Computed values

| Formula | Space group | System | measured | Theory | Result |
|---|---|---|---|---|---|
| tetragonal CsBrCl | I4/mmm | - | - | r2SCAN+rVV10 | volumetric mass density 3.46 g cm⁻³; formation energy ΔEcp relative to the most competing phases 20 meV/atom; atomisation energy per atom 2.76 eV per atom |
| tetragonal intermetallic Lu5Hf2Bi5 | P4/mmm | - | - | r²SCAN | formation energy per atom -0.67 eV per atom |
| monoclinic Y2BrCl2 | C2/m | - | - | r2SCAN+rVV10 | net magnetization 0.00 Bohr magnetons per atom |
| orthorhombic lithium iron chloride LiFeCl4 | Pmn21 | - | - | GGA-PBE | largest atomic magnetic moment 3.64 μB; μ0M 0.00 T; E(lowest non-FM order) − E(FM) -3 meV per magnetic atom |
| hexagonal sodium copper sulfide NaCuS | P63/mmc | - | - | HSE | net magnetization 0.00 Bohr magnetons per atom |
| rhombohedral Mo2Nb2Sr3BaO12 | R32 | - | - | r²SCAN | largest atomic magnetic moment 1.26 μB; μ0M 0.00 T; E(lowest non-FM order) − E(FM) -247 meV per magnetic atom |
| monoclinic lutetium silver gold telluride Lu2AgAuTe4 | P21 | - | - | r2SCAN+rVV10 | net magnetization 0.00 Bohr magnetons per atom |
| Rb2AgFeCl6 | C2/m | - | - | r2SCAN+rVV10 | largest atomic magnetic moment 3.92 μB; μ0M 0.00 T; E(lowest non-FM order) − E(FM) -55 meV per magnetic atom |
| orthorhombic barium erbium copper selenide BaErCuSe3 | Cmcm | - | - | HSEsol | formation energy per atom -1.85 eV per atom |
| orthorhombic HfYO2N | P212121 | - | - | HSE | calculated smallest valence-to-conduction band separation at the same k-point 4.50 eV |
| rhombohedral sodium tin fluoride NaSnF3 | R-3 | - | - | rev-vdW-DF2 | calculated bandgap 3.21 eV |
| monoclinic lithium cobalt iron oxide LiCoFeO3 | C2/m | - | - | r2SCAN+U | net magnetization 0.00 Bohr magnetons per atom |
| tetragonal gadolinium zinc iodide GdZnI5 | P4/n | - | - | r2SCAN+rVV10 | volumetric mass density 5.20 g cm⁻³; formation energy ΔEcp relative to the most competing phases 58 meV/atom; atomisation energy per atom 3.03 eV per atom |
| Cs3Lu2Mg2Cl13 | C2 | - | - | r2SCAN+rVV10 | net magnetization 0.00 Bohr magnetons per atom |
| rhombohedral Au3SI | R3m | - | - | rev-vdW-DF2 | average volume per atom 27.9 A^3/atom |
| trigonal lutetium copper selenide LuCuSe2 | P3m1 | - | LuCuSe2 (trigonal, P-3): density 7.35 g/cm³ (X-ray) | r²SCAN | volumetric mass density 7.40 g cm⁻³; formation energy ΔEcp relative to the most competing phases 17 meV/atom; atomisation energy per atom 4.67 eV per atom |
| monoclinic copper tantalum sulfide CuTaS3 | Cm | nonmagnetic calculation | - | r²SCAN | bulk modulus B0 37 GPa |
| monoclinic potassium iron oxide KFe3O6 | C2/m | element: Fe | - | PBEsol+U+V | average linear-response Hubbard U 6.70 eV; average metal–ligand intersite Hubbard V from linear response 1.20 eV; d character of the VBM (PBEsol+U+V) 16 % |
| orthorhombic PON | Pca21 | - | - | r2SCAN+rVV10 | average volume per atom 11.6 A^3/atom |
| GeH4 | I41 | - | - | r2SCAN+rVV10 | average volume per atom 9.6 A^3/atom |
| orthorhombic beryllium manganese oxide Be2MnO3 | Aea2 | - | - | r2SCAN+U | average volume per atom 8.7 A^3/atom |
| orthorhombic Ti6MnTeO16 | Pmmm | - | - | r2SCAN+U | incompressibility 215 GPa; shear elastic modulus 108 GPa; modulus of elasticity in tension 278 GPa |
| trigonal lithium strontium vanadium oxide LiSrVO4 | P31c | - | - | r²SCAN | volumetric mass density 3.65 g cm⁻³; formation energy ΔEcp relative to the most competing phases 16 meV/atom; atomisation energy per atom 5.66 eV per atom |
| trigonal nickel hafnium sulfide Ni4Hf4S11 | P-3m1 | - | - | r²SCAN | average volume per atom 20.4 A^3/atom |
| Cs2KAgF6 | Fm-3m | - | - | r2SCAN+rVV10 | largest atomic magnetic moment 0.97 μB; μ0M 0.00 T; E(lowest non-FM order) − E(FM) -3 meV per magnetic atom |
| LuCr(BO3)2 | R-3 | double counting: following, kelvin: 600 | - | PBEsol+DMFT at 600 K | site-averaged persistent magnetic moment μ_Cr in DMFT 3.0 μB |
| Cs2LiAl3F12 | R-3m | - | - | r2SCAN0 | net magnetization 0.00 Bohr magnetons per atom |
| tetragonal Cs4TeBrCl | I4mm | - | - | r2SCAN+rVV10 | volumetric mass density 4.01 g cm⁻³; atomisation energy per atom 2.96 eV per atom |
| tetragonal cesium nickel fluoride Cs3NiF5 | P4/mmm | element: Ni | - | PBEsol+U+V | average linear-response Hubbard U 7.31 eV; average metal–ligand intersite Hubbard V from linear response 1.16 eV; d character of the VBM (PBEsol+U+V) 5 % |
| NaAgS | Fddd | - | - | r2SCAN+rVV10 | average volume per atom 22.7 A^3/atom |
| tetragonal manganese iron arsenide Mn3Fe5As4 | P4mm | - | - | r²SCAN | largest atomic magnetic moment 3.86 μB; μ0M 0.66 T; absolute value of the spin polarization at EF 27 %; E(lowest non-FM order) − E(FM) -95 meV per magnetic atom |
| orthorhombic rubidium potassium cobalt fluoride Rb2KCoF6 | Immm | - | - | r2SCAN+U | average volume per atom 17.2 A^3/atom |